Computed values

Q: What does r²SCAN + one-dimensional multiphonon theory with HSE06 coupling give for a defect pair of an O interstitial defect and a Si-on-C antisite in 4H-SiC (on the quasi-cubic site of C, net spin 1 μB at charge +1 and 0 μB at charge 0) (remark: one charge is never the lowest (negative U); the carrier changes its orbital on the way; from an extrapolated curve; near or past the s-wave limit, so it only shows fast capture; depends on where the coupling is taken; such values missed their lab check badly, and real capture can be far faster)?
A: The direct MPE hole capture cross section at 300 K (initial charge 0) is 3e-14 cm².

Q: What does HISS + one-dimensional multiphonon theory with HSE06 coupling give for a N substitutional on O in anatase TiO2 (net spin 1 μB at charge +6 and 0 μB at charge +5, in a metastable form at charge +5) (remark: it has rearranged away from the named sites; one charge is never the lowest (negative U); an unsure charge correction; other routes probably dominate; such values missed their lab check badly, and real capture can be far faster)?
A: The electron capture cross section by direct multiphonon emission at 300 K for the defect in charge state +6 is 6.1e-15 cm².